First-principles data

HSE06@PBE predicts that hexagonal Cs3Cl2Br in P-6m2, no. 187 has a theoretical lowest direct bandgap of 5.702 eV.

HSE06 predicts that monoclinic Ca2Si3O8 in C2/m, no. 12 has a theoretical lowest direct bandgap of 6.641 eV.

TPSSh predicts that monoclinic InGaAlSb3 in Cm, no. 8 (-3% uniaxial deformation along [001]) (remark: doubtful: the k-mesh, or the interpolation on it, may be too coarse) has a theoretical lowest direct bandgap of 0.877 eV.

SCAN0 gives Cd3HgSSe3 in P3m1 a theoretical lowest direct bandgap of 1.884 eV.

evGW0@r²SCAN predicts that BiAs3Se6 in P21/m has a theoretical lowest direct bandgap of 1.196 eV.

HSE06 predicts that cinnabar-type HgSe (P = 0.5 GPa) has a theoretical lowest direct bandgap of 1.422 eV. Experiment gives HgSe (F-43m) at ambient pressure a band gap of 0.0 eV (zero-gap material).

HSE06+D3 predicts that rhombohedral Bi2Se3 in R-3m (-0.5% uniaxial strain along [11-20]) has a theoretical lowest direct bandgap of 0.927 eV, a strain energy per atom of 0.162 meV per atom and an applied uniaxial stress (σ > 0 for tension) of -0.336 GPa. Experimentally, unstrained Bi2Se3 (R-3m) has a band gap of 0.3 eV (298 K).

HSE06 gives Pb5Se2I6 in C2/m (on the lattice of Pb5S2I6) a theoretical lowest direct bandgap of 2.198 eV.

HSE06 gives monoclinic BaTi2O5 in C2/m, no. 12 ([100], [010] shear strain component = +3.38%) a theoretical lowest direct bandgap of 4.107 eV.

HSE06 gives SrHOF in P63mc (+1.5% shear strain between [1-100] and [11-20]) a theoretical lowest direct bandgap of 6.610 eV, a strain energy per atom of 0.213 meV per atom and a shearing stress (τ) of 0.322 GPa.

HSE06 gives orthorhombic BAl3P4 in Amm2, no. 38 a theoretical lowest direct bandgap of 1.796 eV and a harmonic average of the effective mass of holes over crystal directions of 0.337 m₀.

LDA gives orthorhombic CsTlF2 in Amm2, no. 38 (same cell size and shape as RbTlF2) a theoretical lowest direct bandgap of 2.443 eV.

r²SCAN gives orthorhombic Cd3GeS3Te in Amm2, no. 38 a theoretical lowest direct bandgap of 1.673 eV.

LDA (VWN) predicts that rhombohedral LiYPo2 in R-3m, no. 166 has a theoretical lowest direct bandgap of 1.662 eV.

GW (G0W0@HSE06) gives monoclinic InGeS3 in C2/m, no. 12 (P = 1 GPa) a theoretical lowest direct bandgap of 2.401 eV.

PBEsol predicts that CdHg2Zn2S5 in R3m (at 4 GPa) has a theoretical lowest direct bandgap of 0.335 eV.